DFT results

formula, system, theory, remark, result
amorphous Ga-Zn oxide (Ga:Zn = 2:1), "Ga atom (bonded to 4 O; 3.69 Å from the defect) at interstitial H (charge -1; as H on metal; nearest metals Ga at 1.6 Å, Zn at 1.8 Å, Ga at 2.9 Å, Ga at 3.2 Å and Zn at 3.2 Å)", r2SCAN, such values missed their lab check; a learned potential made the glass; usually not the lowest form at this charge, quadrupole coupling C_Q of ⁷¹Ga 15.3 MHz; field-gradient asymmetry η 0.21
amorphous In-Ga-Zn oxide (In:Ga:Zn = 1:4:1), "Ga atom (bonded to 5 O; to 4 O without the defect; 3.96 Å from the defect) at interstitial H (charge -1; as H on metal; nearest metals Ga at 1.6 Å, Zn at 2.4 Å, Ga at 2.8 Å, Zn at 2.9 Å and Ga at 3.0 Å)", r2SCAN, such values missed their lab check; a learned potential made the glass; usually not the lowest form at this charge, quadrupole coupling C_Q of ⁷¹Ga -12.0 MHz; field-gradient asymmetry η 0.41
a-Ga2O3, "Ga atom (bonded to 4 O at 1.78 to 1.89 Å), defect-free quenched configuration #8", LAK on r²SCAN geometries, such values missed their lab check; a learned potential made the glass, quadrupole coupling C_Q of ⁷¹Ga -23.6 MHz
Ga-Zn-O in the amorphous phase (Ga:Zn at. ratio 1:2), "Ga atom (bonded to 4 O; 2.95 Å from the defect) at an O vacancy (charge +2; the missing O was bonded to 1 Ga and 3 Zn; nearest metals Zn at 2.3 Å, Zn at 2.4 Å, Zn at 2.7 Å, Ga at 3.0 Å and Ga at 3.5 Å)", HSE06 on r²SCAN geometries, such values missed their lab check; a learned potential made the glass, quadrupole coupling C_Q of ⁷¹Ga 40.7 MHz
amorphous In-Ga-Zn-O (In:Ga:Zn = 3:2:1), "Ga atom (bonded to 5 O at 1.85 to 2.15 Å), defect-free quenched configuration #6", r²SCAN with semicore states, such values missed their lab check; a learned potential made the glass, quadrupole coupling C_Q of ⁷¹Ga -6.2 MHz
amorphous In-Ga oxide (In:Ga = 1:2), "Ga atom (bonded to 4 O at 1.80 to 1.91 Å) (the 2nd highest in coupling of 3 such), defect-free, quenched sample 7", LAK on r²SCAN geometries, such values missed their lab check; a learned potential made the glass, quadrupole coupling C_Q of ⁷¹Ga 15.6 MHz
amorphous In-Ga-Zn-O (In:Ga:Zn = 2:3:1), "Ga atom (bonded to 4 O at 1.82 to 1.93 Å), defect-free quenched configuration #3", r²SCAN with semicore states, such values missed their lab check; a learned potential made the glass, quadrupole coupling C_Q of ⁷¹Ga 22.2 MHz
In-Ga-O in the amorphous phase (In:Ga at. ratio 1:5), "Ga atom (bonded to 5 O; 3.51 Å from the defect) at an O vacancy with one H 4.1 Å away (charge +1; as H on metal; the missing O was bonded to 3 Ga; the metals nearest to the vacant site are Ga at 2.2 Å, Ga at 2.6 Å, Ga at 2.9 Å, Ga at 3.1 Å and Ga at 3.1 Å)", HSE06 on r²SCAN geometries, such values missed their lab check; a learned potential made the glass, quadrupole coupling C_Q of ⁷¹Ga -15.0 MHz
amorphous In-Ga-Zn-O (In:Ga:Zn = 2:1:1), "Ga atom (neighbours O at 1.82, 1.83 and 1.93 Å; H at 1.57 Å; nearest metal In at 3.13 Å; 1.57 Å from the defect) at an O vacancy holding one H (charge -1; as H on metal; the missing O was bonded to 1 In and 2 Ga; nearest metals Ga at 1.9 Å, Ga at 2.0 Å, In at 2.3 Å, In at 3.0 Å and Zn at 3.5 Å)", LAK on r²SCAN geometries, "such values missed their lab check; a learned potential made the glass; it may ionize in a larger cell; metals trap two of the electrons, and in HSE06 such forms are almost never as stable as charge +1", quadrupole coupling C_Q of ⁷¹Ga 21.6 MHz; field-gradient asymmetry η 0.23
amorphous In-Ga-Zn-O (In:Ga:Zn = 4:1:1), "Ga atom (bonded to 4 O; 3.56 Å from the defect) at an O vacancy holding one H (charge +1; as H on metal; the missing O was bonded to 2 In, 1 Ga and 1 Zn; nearest metals Ga at 1.6 Å, Zn at 2.1 Å, In at 2.4 Å, In at 2.5 Å and Ga at 3.2 Å)", HSE06 on r²SCAN geometries, such values missed their lab check; a learned potential made the glass, quadrupole coupling C_Q of ⁷¹Ga 12.3 MHz
Ga-Zn-O in the amorphous phase (Ga:Zn at. ratio 5:1), "Ga atom (bonded to 4 O at 1.80 to 1.88 Å), defect-free quenched configuration #6", r²SCAN with semicore states, such values missed their lab check; a learned potential made the glass, quadrupole coupling C_Q of ⁷¹Ga -12.5 MHz
amorphous In-Ga-Zn-O (In:Ga:Zn = 1:2:1), "Ga atom (bonded to 4 O at 1.83 to 1.88 Å) (the lower in coupling of 2 such), defect-free quenched configuration #6", LAK on r²SCAN geometries, such values missed their lab check; a learned potential made the glass, quadrupole coupling C_Q of ⁷¹Ga -9.6 MHz